Simulation summary

We ran rev-vdW-DF2//r²SCAN+rVV10 on iPrOH adsorbed on amorphous Al2O3 with 7.2 F per nm² (coverage 0.90 per nm², intact) (remark: not checked against measurements; one small patch, and a learned potential made the glass; the surface is metastable, as it has a lower form) and found that its electronic adsorption energy ΔE_ads, exothermic negative is -1.62 eV.
We ran ωB97M-V//r²SCAN+rVV10 on CF₂/a-HfO₂ with 6.7 surface OH groups per nm² (molecular adsorption, coverage 0.84 nm⁻²) (remark: not checked against measurements; partly dissociated, with a bond stretched by over 18%; one small patch, and a learned potential made the glass; at best metastable, as a reacted form is lower in r2SCAN+rVV10; a bond of the surface opens) and found that its electronic adsorption energy ΔE_ads, exothermic negative is -1.50 eV.
We ran RPBE//rev-vdW-DF2 on MoOBr₂ on the (110) surface of molybdenum (remark: the same calculation in rev-vdW-DF2 missed its lab check; some starts fell apart, so it may be short-lived) and found that its adsorbate binding energy (negative = attractive) is -3.31 eV and its formation energy relative to Mo(s), HBr(g), H₂O(g) and H₂(g) is -2.90 eV.
We ran rev-vdW-DF2//r²SCAN+rVV10 on Hf(NEtMe)4 adsorbed on β-Si3N4(0001) with 6.0 F and 6.0 NH per nm² (coverage 0.67 per nm², intact) (remark: not checked against measurements) and found that its electronic adsorption energy ΔE_ads, exothermic negative is -0.63 eV.
When Ru(C2H5)Cp(CO)2 adsorbed on Ru(10-15) is calculated with optB88-vdW//rev-vdW-DF2 (remark: the same calculation in rev-vdW-DF2 missed its lab check), the adsorbate binding energy (negative = attractive) is -3.33 eV and the formation energy relative to Ru(s), CH₄(g), H₂O(g) and H₂(g) is 7.62 eV.
We ran HSE06-D3//r²SCAN+rVV10 on HfCl₄/Si(111)-(2×2) adatom/rest-atom reconstruction (bare) (molecular adsorption, coverage 0.65 nm⁻²) (remark: the same calculation in r2SCAN+rVV10 missed its lab check; partly dissociated, with a bond stretched by over 18%; at best metastable, as a reacted form is lower in r2SCAN+rVV10) and found that its electronic adsorption energy ΔE_ads, exothermic negative is -1.60 eV.
We ran optB88-vdW//rev-vdW-DF2 on cyclo[CH2CH2CH2CHCH] adsorbed on Si-terminated C49-TiSi2(021) (axes a < c < b) (remark: the same calculation in rev-vdW-DF2 missed its lab check) and found that its adsorbate binding energy (negative = attractive) is -1.23 eV and its ΔE_form (ref. CH₄(g) and H₂(g)) is 3.57 eV.
When 2,2,6,6-tetramethyl-3,5-heptanedione (enol) adsorbed on dried amorphous SiO2, with strained, exposed Si and 1.4 free OH per nm² (coverage 0.34 per nm², intact) is calculated with rev-vdW-DF2//r²SCAN+rVV10 (remark: the same calculation in r2SCAN+rVV10 missed its lab check; one small patch, and a learned potential made the glass; the surface is metastable, as it has a lower form), the electronic adsorption energy ΔE_ads, exothermic negative is -1.72 eV.